Simulation summary

DFT-r2SCAN predicts that orthorhombic Sc5Te3 (scandium telluride) (Pnma, no. 62) has a theoretical density of 5.49 g/cm3, an E_hull (compound itself excluded from the hull) of 46 meV atom⁻¹, an energy of cohesion of 4.35 eV/atom and a density of states at the Fermi level of 0.74 per eV per atom.

DFT-r2SCAN predicts that hexagonal Ta3S4 (tantalum sulfide) (P63/m, no. 176) has a theoretical density of 8.30 g/cm3, an E_hull (compound itself excluded from the hull) of 22 meV atom⁻¹, an energy of cohesion of 6.24 eV/atom and a density of states at the Fermi level of 0.44 per eV per atom.

vdW-DF-cx predicts that monoclinic Sb4BO16P3 (Cm, no. 8) has a theoretical density of 4.80 g/cm3 and an E_hull (compound itself excluded from the hull) of 130 meV atom⁻¹.

DFT-r2SCAN gives SrRhSi2 (P21/m) a theoretical density of 5.31 g/cm3, an E_hull (compound itself excluded from the hull) of 18 meV atom⁻¹, an energy of cohesion of 4.90 eV/atom and a density of states at the Fermi level of 0.35 per eV per atom.